Computed values

trigonal PbSn2Se2Te (11-20) (space group P3m1), 6.5 Å film by MS-B86bl -> E_vac − E_VBM 4.4 eV
trigonal TlCdCrCl6 (11-20) (space group P312), 13.0 Å film by r2SCAN+rVV10 -> net magnetization 0.3 Bohr magnetons per atom
trigonal TiNb2Ru3 (10-10) (space group P-3m1), 15.2 Å film by DFT-r2SCAN (remark: doubtful: the cells may differ in a second way, such as a distortion that only some of them made, so their differences needn't come from the stated change) -> film thickness measured between the outermost atomic centers 14.03 Å
rhombohedral InGa3Te2Se2 (space group R3m), V_In^0 defect, 32-atom cell, from the pure elements by DFT (LDA) (remark: doubtful: it includes the strain energy of another functional's geometry) -> defect formation energy 2.1 eV